DFT results

Q: What does HSE give for O on N's site next to interstitial F in wurtzite GaN (space group P63mc) (charge +1, spin 1/2, about C1 symmetry, nucleus: Ga with 4 N at 1.94 Å, 1.94 Å from the atom with the most spin) (remark: this charge is never the stable one)?
A: The ⁶⁹Ga nuclear quadrupole coupling eQV_zz/h is 15.4 MHz, the quadrupolar asymmetry parameter ηQ is 0.66, the spin density integrated over the atom's Voronoi cell is -0.007 electrons, the s-orbital spin population in the atom's PAW sphere is -0.005 electrons, the spin-up minus spin-down p occupation in the atom's PAW sphere is -0.011 electrons and the d-projected spin magnetization within the atom's PAW sphere is 0.005 electrons.